aqueous-phase Si–O bond scission in the SiO2 model cluster SiF3-OSi(OH)3 by H2O with the assistance of F⁻ (3 further explicit waters, etchant at 1 mol/L, associative path) was studied in ωB97M-V/SMD//B3LYP-D4 (remark: this method missed its lab check; another of the molecules may react from a side branch more easily), where its gas-phase electronic contribution to the activation free energy at 25 °C equals 83.2 kJ mol⁻¹, its continuum solvation correction ΔΔG_solv to the free-energy barrier at 25 °C equals -46.7 kJ mol⁻¹, its zero-point vibrational energy (ZPVE) contribution to the Gibbs energy of activation at 25 °C equals -2.8 kJ mol⁻¹, its thermal correction to ΔH‡ at 25 °C (ZPE not included) equals -4.9 kJ mol⁻¹ and its ΔG‡ − ΔH‡ at 25 °C (entropic term, −TΔS‡) equals 12.0 kJ mol⁻¹.
aqueous Zr-O scission with F⁻ as the etching species (Zr(OH)3-OZr(OH)3 cluster for ZrO2) (4 further explicit waters, etchant at 1 mol/L, a path on which the metal first binds the new group) was studied in ωB97M-V/SMD//B3LYP-D4 (remark: this method missed its lab check; the metal has fewer neighbors than in many solids, so may react far more easily than its film; the metal may hold too few waters; ωB97M-V's barriers on metals are below measured ones; forms with a further bridge, which can be much lower, were left out), where its gas-phase electronic contribution to the activation free energy at 25 °C equals 79.9 kJ mol⁻¹, its continuum solvation correction ΔΔG_solv to the free-energy barrier at 25 °C equals -32.0 kJ mol⁻¹, its zero-point vibrational energy (ZPVE) contribution to the Gibbs energy of activation at 25 °C equals 0.0 kJ mol⁻¹, its thermal correction to ΔH‡ at 25 °C (ZPE not included) equals -3.0 kJ mol⁻¹ and its ΔG‡ − ΔH‡ at 25 °C (entropic term, −TΔS‡) equals 7.3 kJ mol⁻¹.
Si-Si cleavage by HF2⁻(aq) in silicon modeled as the SiH3-SiH3 cluster (6 further explicit waters, etchant at 1 mol/L, direct path with no adduct) was studied in ωB97M-V/SMD//B3LYP-D4 (remark: this method missed its lab check), where its gas-phase electronic contribution to the activation free energy at 25 °C equals 68.6 kJ mol⁻¹, its continuum solvation correction ΔΔG_solv to the free-energy barrier at 25 °C equals 3.3 kJ mol⁻¹, its zero-point vibrational energy (ZPVE) contribution to the Gibbs energy of activation at 25 °C equals -9.1 kJ mol⁻¹, its thermal correction to ΔH‡ at 25 °C (ZPE not included) equals 4.3 kJ mol⁻¹ and its ΔG‡ − ΔH‡ at 25 °C (entropic term, −TΔS‡) equals 36.9 kJ mol⁻¹.
wet-chemical Ge-H bond oxidation by aqueous H2SO5 in a GeH(SiH3)2-H cluster representing SiGe (3 further explicit waters, etchant at 1 mol/L, its parts already together, one-step oxidation) was studied in ωB97M-V/SMD//B3LYP-D4 (remark: this method missed its lab check; B3LYP-D4 and ωB97M-V disagree, so the saddle may be misplaced; probably too high, as this functional overestimates saddles with a long O-O bond; ωB97M-V's barriers for Ge and SiGe are far above those from measured etch rates), where its gas-phase electronic contribution to the activation free energy at 25 °C equals 87.5 kJ mol⁻¹, its continuum solvation correction ΔΔG_solv to the free-energy barrier at 25 °C equals -4.6 kJ mol⁻¹, its zero-point vibrational energy (ZPVE) contribution to the Gibbs energy of activation at 25 °C equals -3.0 kJ mol⁻¹, its thermal correction to ΔH‡ at 25 °C (ZPE not included) equals 2.4 kJ mol⁻¹ and its ΔG‡ − ΔH‡ at 25 °C (entropic term, −TΔS‡) equals 47.3 kJ mol⁻¹.
the H3PO4-promoted aqueous hydrolysis of the B–O bond in the borosilicate glass model cluster BF2–OSi(OH)3 (3 further explicit waters, etchant at 1 mol/L, associative path) was studied in ωB97M-V/SMD//B3LYP-D4 (remark: this method missed its lab check; a deeper minimum may come first, from which it would be higher), where its gas-phase electronic contribution to the activation free energy at 25 °C equals 4.4 kJ mol⁻¹, its continuum solvation correction ΔΔG_solv to the free-energy barrier at 25 °C equals 46.8 kJ mol⁻¹, its zero-point vibrational energy (ZPVE) contribution to the Gibbs energy of activation at 25 °C equals -3.6 kJ mol⁻¹, its thermal correction to ΔH‡ at 25 °C (ZPE not included) equals 1.5 kJ mol⁻¹ and its ΔG‡ − ΔH‡ at 25 °C (entropic term, −TΔS‡) equals -4.8 kJ mol⁻¹.
rupture of the Si–O linkage of Si(OSiH3)2(OH)-OH (a molecular model of SiO2) on attack by HF together with HCl in water (3 further explicit waters, etchant at 1 mol/L, its parts already together, associative path) was studied in ωB97M-V/SMD//B3LYP-D4 (remark: this method missed its lab check), where its gas-phase electronic contribution to the activation free energy at 25 °C equals -48.1 kJ mol⁻¹, its continuum solvation correction ΔΔG_solv to the free-energy barrier at 25 °C equals 36.9 kJ mol⁻¹, its zero-point vibrational energy (ZPVE) contribution to the Gibbs energy of activation at 25 °C equals 9.5 kJ mol⁻¹, its thermal correction to ΔH‡ at 25 °C (ZPE not included) equals -1.6 kJ mol⁻¹ and its ΔG‡ − ΔH‡ at 25 °C (entropic term, −TΔS‡) equals 60.7 kJ mol⁻¹.
aqueous Si-Ge scission with F⁻ as the etching species (Si(GeH3)(OH)F-GeH3 cluster for SiGe) (3 further explicit waters, etchant at 1 mol/L, associative path) was studied in ωB97M-V/SMD//B3LYP-D4 (remark: this method missed its lab check; ωB97M-V's barriers for Ge and SiGe are far above those from measured etch rates), where its gas-phase electronic contribution to the activation free energy at 25 °C equals -132.9 kJ mol⁻¹, its continuum solvation correction ΔΔG_solv to the free-energy barrier at 25 °C equals 88.0 kJ mol⁻¹, its zero-point vibrational energy (ZPVE) contribution to the Gibbs energy of activation at 25 °C equals 9.4 kJ mol⁻¹, its thermal correction to ΔH‡ at 25 °C (ZPE not included) equals -3.7 kJ mol⁻¹ and its ΔG‡ − ΔH‡ at 25 °C (entropic term, −TΔS‡) equals 64.5 kJ mol⁻¹.
Within ωB97M-V/SMD//B3LYP-D4, Si–Si bond scission in SiHF2-SiH3 (Si cluster model) by aqueous F⁻ in the presence of NH4⁺ (3 further explicit waters, etchant at 1 mol/L, its parts already together, associative path) (remark: this method missed its lab check) is found to have a gas-phase electronic contribution to the activation free energy at 25 °C of 168.9 kJ mol⁻¹, a continuum solvation correction ΔΔG_solv to the free-energy barrier at 25 °C of -100.0 kJ mol⁻¹, a zero-point vibrational energy (ZPVE) contribution to the Gibbs energy of activation at 25 °C of -1.4 kJ mol⁻¹, a thermal correction to ΔH‡ at 25 °C (ZPE not included) of -3.8 kJ mol⁻¹ and a ΔG‡ − ΔH‡ at 25 °C (entropic term, −TΔS‡) of 7.8 kJ mol⁻¹.